Calculated properties

Cu2 In3 La3 Pt1 [P-62m, no. 189] was studied in DFT (r2SCAN), where its Cu quadrupolar coupling magnitude equals 37.1 MHz, its frequency of the uppermost Cu NQR line equals 18.5 MHz, its electric field gradient (EFG) Vzz at indium nuclei equals 5.30 ×10²¹ V/m², its asymmetry parameter of the electric field gradient at In equals 0.44, its In quadrupolar coupling magnitude equals 99.0 MHz and its frequency of the uppermost In NQR line equals 16.2 MHz.

La1 P2 Sb1 [Cm, no. 8] was studied in DFT (r2SCAN), where its Sb quadrupolar coupling magnitude equals 298 MHz and its frequency of the uppermost Sb NQR line equals 86.5 MHz.

Br2 H1 La1 O1 [P21/m, no. 11] was studied in r2SCAN+rVV10, where its O quadrupolar coupling magnitude equals 7.05 MHz, its frequency of the uppermost O NQR line equals 2.05 MHz, its electric field gradient (EFG) Vzz at hydrogen nuclei equals 4.02 ×10²¹ V/m², its asymmetry parameter of the electric field gradient at H equals 0.05, its H quadrupolar coupling magnitude equals 0.278 MHz and its frequency of the uppermost H NQR line equals 0.212 MHz.

Within DFT (r2SCAN), As4 Hf1 Ni1 Pd3 Ti1 Zr1 [Pm, no. 6] is found to have a Zr quadrupolar coupling magnitude of 19.9 MHz, a frequency of the uppermost Zr NQR line of 5.27 MHz, an electric field gradient (EFG) Vzz at titanium nuclei of -1.25 ×10²¹ V/m², an asymmetry parameter of the electric field gradient at Ti of 0.52, a Ti quadrupolar coupling magnitude of 7.45 MHz and a frequency of the uppermost Ti NQR line of 1.55 MHz.

Within DFT (r2SCAN), Ba1 O6 Sr2 Te1 [R-3, no. 148] is found to have a Sr quadrupolar coupling magnitude of 46.4 MHz, a frequency of the uppermost Sr NQR line of 7.73 MHz, an electric field gradient (EFG) Vzz at tellurium nuclei of -1.18 ×10²¹ V/m², an asymmetry parameter of the electric field gradient at Te of 0.00, an electric field gradient (EFG) Vzz at oxygen nuclei of 10.2 ×10²¹ V/m² and an asymmetry parameter of the electric field gradient at O of 0.23.

As1 K1 O4 Sr1 [P212121, no. 19] was studied in DFT (r2SCAN), where its Sr quadrupolar coupling magnitude equals 28.4 MHz, its frequency of the uppermost Sr NQR line equals 4.59 MHz, its electric field gradient (EFG) Vzz at arsenic nuclei equals -1.83 ×10²¹ V/m², its asymmetry parameter of the electric field gradient at As equals 0.26, its As quadrupolar coupling magnitude equals 13.7 MHz and its frequency of the uppermost As NQR line equals 6.94 MHz.

Br4 H2 K1 Rb1 [I422, no. 97] was studied in r2SCAN+rVV10, where its K quadrupolar coupling magnitude equals 0.668 MHz, its frequency of the uppermost K NQR line equals 0.334 MHz, its electric field gradient (EFG) Vzz at hydrogen nuclei equals 0.49 ×10²¹ V/m², its asymmetry parameter of the electric field gradient at H equals 0.03, its H quadrupolar coupling magnitude equals 0.034 MHz and its frequency of the uppermost H NQR line equals 0.026 MHz.

Within r2SCAN+U, Ca2 Cu1 O8 P2 [P-1, no. 2] is found to have a Cu quadrupolar coupling magnitude of 57.2 MHz, a frequency of the uppermost Cu NQR line of 28.7 MHz, an electric field gradient (EFG) Vzz at phosphorus nuclei of 0.96 ×10²¹ V/m² and an asymmetry parameter of the electric field gradient at P of 0.33.